Calculated properties

formula & space group & system & theory & remark & result & experiment \\
\hline
Fe$_{3}$Pt$_{2}$Ni & P4/mmm, No. 123 & - & DFT (PBEsol) & not the ground state & crystallographic density D$_{x}$ 13.33 g/cm³; avg. NN distance r$_{NN}$ 2.490 angstrom; lattice parameter along the a axis 3.108 angstrom; c lattice constant 7.949 angstrom; ⟨d$_{NN}$⟩ (Pt site, 14-fold coordination) 2.761 angstrom & - \\
Y2Sc3Al2InN8 & Pmm2 & - & DFT (r2SCAN) & - & largest Y–ligand distance in the first coordination shell 2.480 angstrom & - \\
W2Ni & I4/mmm & - & DFT (PBEsol) & - & volume 14.1 A^3/atom & - \\
Mo2SeS3 & - & sheet, +1.6% uniaxial strain along a shortest lattice vector, other dimensions held & DFT (PBEsol) & - & avg. NN distance r$_{NN}$ 2.410 angstrom; thickness between the outermost atoms 3.421 angstrom; minimum first-shell distance around Se 2.516 angstrom; largest Se–ligand distance in the first coordination shell 2.524 angstrom & - \\
In$_{6}$PAs$_{5}$ & P3m1, No. 156 & - & DFT (PBEsol) & - & bulk modulus B$_{0}$ 57 GPa & - \\
TaGeSi & I4mm, No. 107 & at the lattice parameters of WGeSi & RPBE & - & density of states within about 0.2 eV of the Fermi energy 0.273 states/eV per atom & - \\
MnPtNi$_{2}$ & Cmmm, No. 65 & - & MACE-MPA-0 (machine-learned potential) & not the ground state & volume 13.0 A^3/atom & - \\
BiFeO3 & P4mm & - & mBJ & - & net spin moment 0.00 Bohr magnetons per atom & BiFeO3 (perovskite): saturation moment per atom = 0.01 μB (in a saturating field, 5 K, weak ferromagnetism of canted antiferromagnet, epitaxial film, SQUID magnetometry) \\
NbSSe & R3m, No. 160 & - & r2SCAN+D3(BJ) & - & ΔH$_{f}$ -1.13 eV/atom & - \\
half-Heusler lithium zinc phosphide & - & uniaxially strained by +1% along [001] & DFT (PBEsol) & - & crystallographic density D$_{x}$ 3.762 g/cm³; avg. NN distance r$_{NN}$ 2.456 angstrom; minimum first-shell distance around Zn 2.456 angstrom; largest Zn–ligand distance in the first coordination shell 2.456 angstrom & - \\
InAlS$_{3}$ & Cm, No. 8 & uniaxially strained by -3% along [010] & revPBE+D3(BJ) & - & volume 19.5 A^3/atom & - \\
hafnium silicate (HfSiO$_{4}$) & I4$_{1}$md, No. 109 & at the lattice parameters of GeSiO$_{4}$ & DFT (PBE) & - & calculated VBM–CBM gap 3.78 eV & unstrained HfSiO4 (amorphous): band gap = 6.0 eV \\
HfZrTaO6 & P-3m1 & P-3m1 order with 0% unlike pairs & MACE-MPA-0 (machine-learned potential) & - & energy relative to the P3m1 ordering 0.636 meV/atom & - \\
Sc$_{4}$Al$_{3}$Ru & Im$\bar{3}$m, No. 229 & - & DFT (PBE) & - & ΔH$_{f}$ -0.51 eV/atom & - \\
boron phosphide (BP) & - & nanosheet & DFT (r2SCAN) & - & ionisation energy 5.28 eV & - \\
6H-SiC & P63mc & - & mBJ & - & average electron effective mass 0.54 m_0 & electron mass = 0.69 m_e (6H) \\